{"compound": "amorphous SiO2 surface with an OH density of 4.1 nm⁻²", "system": "reaction O-H* + RuCpEt(CO)2 → O-Ru(C5H5)(CO)2* + C2H6 (RuCpEt(CO)2 = dicarbonyl(cyclopentadienyl)(ethyl)ruthenium) at a full inhibitor layer of (dimethylamino)trimethylsilane (bound by SiMe3(NMe2) + H* → SiC3H9* + C2H7N; 2.8 per nm²), 1.45 nm² cell, gas at 10 Pa", "method": "transition-state theory on r2SCAN+rVV10", "remark": "not checked against measurements; from a constrained structure, not a true saddle; one patch of a glass that a learned potential made; the final products' energy is unknown; the slab has a lower form; with estimated vibrations", "log10 of net reaction events per site per second at 150 °C, disregarding competing reactions": -39.8, "log10 of net reaction events per site per second at 250 °C, disregarding competing reactions": -32.4, "log10 of net reaction events per site per second at 350 °C, disregarding competing reactions": -27.4}
{"compound": "amorphous Si3N4 film surface with NH2 and NH site densities of 4.3 and 4.3 nm⁻², respectively", "system": "reaction [CH3O3S]* + Hf(NMe2)4 → NMe2* + [CH3O3S]Hf(NMe2)3 (Hf(NMe2)4 = tetrakis(dimethylamido)hafnium) at a full inhibitor layer of methanesulfonic acid (bound by MeSO3H + NH2* → CH3SO3* + NH3; 3.4 per nm²), less one molecule per cell,, 1.16 nm² cell, gas at 10 Pa", "method": "transition-state theory on ωB97M-V//r2SCAN+rVV10", "remark": "not checked against measurements; an unconfirmed saddle; its edge-sharing tetrahedra may be unusually reactive; one patch of a glass that a learned potential made; the separated products may be too high; the slab has a lower form; with estimated vibrations", "log10 of net reaction events per site per second at 150 °C, disregarding competing reactions": -14.1, "log10 of net reaction events per site per second at 250 °C, disregarding competing reactions": -12.9, "log10 of net reaction events per site per second at 350 °C, disregarding competing reactions": -12.1}